{"compound": "InGa2AlO6", "space_group": "C2/c", "method": "r2SCAN with independent particles and HSE06's gap, at long wavelengths", "static birefringence Δn (IPA)": 0.045, "static refractive index in the independent-particle approximation": 1.84}
{"compound": "cadmium thioindate", "space_group": "Fd-3m", "system": "(210) slab", "method": "r2SCAN+rVV10", "surface energy σ [J m-2]": 0.75}
{"compound": "Ca3CoNb2O9", "space_group": "P21/c", "method": "r2SCAN", "cell volume per atom [A^3/atom]": 11.9}
{"compound": "ZnIn2SnP4", "space_group": "I-42m", "system": "temperature: 300, mass of: P, mass: 75.0", "method": "Boltzmann equation in r2SCAN, with P's mass set to 75", "directionally averaged κL at 300 K from the r2SCAN phonon BTE with one element's mass altered [W m-1 K-1]": 21.07, "maximum directional κL at 300 K from the r2SCAN phonon Boltzmann transport equation with one element's mass modified [W m-1 K-1]": 21.21, "lattice thermal conductivity along the least conductive direction at 300 K (BTE, r2SCAN, one element's atomic mass modified) [W m-1 K-1]": 20.99, "lattice thermal conductivity anisotropy κ_max/κ_min at 300 K with one element's mass changed (BTE, r2SCAN)": 1.01, "mean phonon thermal conductivity of the isotopically pure crystal at 300 K from the Boltzmann transport equation in r2SCAN, with the mass of one element altered [W m-1 K-1]": 21.32, "mean relative phonon linewidth at 300 K (BTE, r2SCAN, one element's mass changed) [%]": 0.87}
{"compound": "zinc carbodiimide", "space_group": "R-3m", "method": "BSE on r2SCAN", "N K-edge XLD [Mb]": 3.40, "energy of the first N K-edge peak below the conduction band minimum (BSE) [eV]": 1.1}
{"compound": "MgInBr3", "space_group": "P63/mmc", "method": "r2SCAN+rVV10", "calculated density [g/cm3]": 4.32, "decomposition energy (negative if stable) [meV/atom]": 52, "atomization energy per atom [eV atom⁻¹]": 3.04}
{"compound": "Sr3AsP2", "space_group": "P-62m", "method": "AMSET without the carriers' screening of phonons (r2SCAN's bands fitted to HSE06's, with spin-orbit coupling)", "μp at 600 K from AMSET [cm2/V·s]": 13, "p-type PF_max (AMSET, 600 K) [μW/(cm K²)]": 5.4, "Seebeck coefficient calculated with AMSET at 600 K and a hole concentration of 10¹⁹ cm⁻³ [μV/K]": 348, "maximum p-type thermoelectric figure of merit at 600 K (assumed κL)": 0.25, "AMSET-calculated p-type mobility at 600 K along the axis with the second-highest mobility [cm2/V·s]": 10, "polar optical phonon scattering rate of holes in the pure crystal at 600 K [per ps]": 189.3}
{"compound": "Ba3Sc2F12", "space_group": "P4/mbm", "system": "gap: HSE06, wavelength: 589, thickness: 500", "method": "r2SCAN with independent particles and HSE06's gap", "difference in optical absorption threshold between polarizations [eV]": 0.04, "α at λ = 589 nm [per μm]": 0.00, "theoretical maximum solar cell efficiency for a film 500 nm thick [%]": 0.0, "high-frequency dielectric constant ε∞ in the independent-particle approximation": 2.39, "reciprocal dispersive power": 90.9}
{"compound": "wurtzite CdTe", "space_group": "P63mc", "measured": "CdTe (F-43m): thermal conductivity = 0.06 W/(cm K), or 6 W/(m K) (298 K, approximate value)", "method": "Boltzmann equation in r2SCAN+rVV10", "proportion of κL due to wave-like phonon tunnelling at 300 K (Boltzmann equation, r2SCAN) [%]": 1.44, "κL,max/κL,min at 300 K (r2SCAN, BTE)": 1.06, "κ_lat along the lowest-conductivity axis (T = 300 K, BTE, r²SCAN) [W m-1 K-1]": 3.86, "mean fractional phonon linewidth at T = 300 K from r²SCAN Boltzmann transport calculations [%]": 2.98, "κl,avg (300 K, phonon BTE, r2SCAN) [W m-1 K-1]": 3.94}
{"compound": "stannite Cu2HgSiTe4", "space_group": "I-42m", "method": "r2SCAN+rVV10 with the gap of HSE06, with independent particles", "Im(ñ) of the film at 193 nm": 2.08, "real part of the film's complex refractive index at 193 nm": 1.98}
{"compound": "ScNiSn", "space_group": "Pnma", "method": "r2SCAN", "bulk modulus [GPa]": 109}
{"compound": "NaBeAs", "space_group": "P63/mmc", "method": "perturbation theory (r2SCAN)", "electronic relative permittivity εel provided to AMSET": 7.1}
{"compound": "Sr2ZnO3", "space_group": "C2/c", "method": "r2SCAN", "calculated density [g/cm3]": 5.30, "decomposition energy (negative if stable) [meV/atom]": 10, "atomization energy per atom [eV atom⁻¹]": 4.79}
{"compound": "TiWCu", "space_group": "P4/nmm", "method": "LDA", "cell volume per atom [A^3/atom]": 13.9}
{"compound": "Zr4Cu3", "space_group": "I4/mmm", "method": "r2SCAN", "line resistivity at 8 nm linewidth and 300 K (square cross-section, r2SCAN with any spin-orbit coupling correction) [μΩ·cm]": 46.0, "electron transport relaxation time τtr at 300 K (Drude model, r2SCAN, incl. any SOC correction) [fs]": 7.9, "ρph(77 K) from Ziman's formula (r2SCAN, with any SOC correction) [μΩ·cm]": 7.48, "r2SCAN plasma energy including any spin-orbit correction [eV]": 3.92, "temperature coefficient of the phonon-limited resistivity at 300 K (r2SCAN, with any spin-orbit correction) [% per K]": 0.352, "ratio of the largest to the smallest principal resistivity": 1.73}
{"compound": "WAlB", "space_group": "Cmcm", "method": "r2SCAN, intrinsic part, bands filled at 300 K", "r2SCAN spin Hall conductivity with spin polarization parallel to the spin current [ħ/e S/cm]": 160, "spin Hall conductivity (r2SCAN) [ħ/e S/cm]": -233}
{"compound": "rock salt tantalum(IV) carbide", "space_group": "Fm-3m", "method": "r2SCAN, harmonic", "min. optical phonon freq. at Γ (DFT-r2SCAN, neg. if imag.) [cm⁻¹]": 541, "largest vibrational wavenumber at the Brillouin-zone centre (r2SCAN, LO shift omitted) [cm⁻¹]": 541, "lowest r2SCAN phonon frequency at zone-boundary points q = G/2 (negative if imaginary) [cm⁻¹]": 75, "frequency of the most unstable phonon mode from r2SCAN (negative, or 0 if all modes are stable) [cm⁻¹]": 0, "r²SCAN maximum phonon frequency ω_max [cm⁻¹]": 676, "mode-averaged phonon frequency ω_avg from the r2SCAN meta-GGA [cm⁻¹]": 370}
{"compound": "La3IrSn", "space_group": "Pnma", "method": "r2SCAN", "cell volume per atom [A^3/atom]": 31.0}
{"compound": "GaGeO3", "space_group": "P-31m", "method": "HSE06", "calculated lowest direct bandgap [eV]": 4.03}
{"compound": "Be2SnSiAs4", "space_group": "I-4", "method": "Boltzmann equation in r2SCAN", "proportion of κL due to wave-like phonon tunnelling at 300 K (Boltzmann equation, r2SCAN) [%]": 0.12, "κL,max/κL,min at 300 K (r2SCAN, BTE)": 1.22, "κ_lat along the lowest-conductivity axis (T = 300 K, BTE, r²SCAN) [W m-1 K-1]": 30.19, "mean fractional phonon linewidth at T = 300 K from r²SCAN Boltzmann transport calculations [%]": 0.34, "κl,avg (300 K, phonon BTE, r2SCAN) [W m-1 K-1]": 34.70}
{"compound": "Zn3SeS2", "space_group": "Cc", "method": "r2SCANh", "ion-clamped dielectric constant": 5.47, "lowest zone-center optical phonon frequency [cm⁻¹]": 66, "maximum zone-center phonon frequency with LO-TO splitting [cm⁻¹]": 342}
{"compound": "delta1-molybdenum mononitride", "measured": "MoN (phase not stated): formation enthalpy = -70 kJ/mol, or -0.363 eV/atom", "method": "r2SCAN", "E_f [eV atom⁻¹]": -0.41}
{"compound": "GdTb(PO4)2", "space_group": "I-4m2", "system": "(100) surface", "method": "r2SCAN", "remark": "4f levels left out", "ionization energy [eV]": 7.49}
{"compound": "double perovskite La2NiOsO6", "system": "(10-1) slab", "method": "r2SCAN", "surface energy σ [J m-2]": 1.33}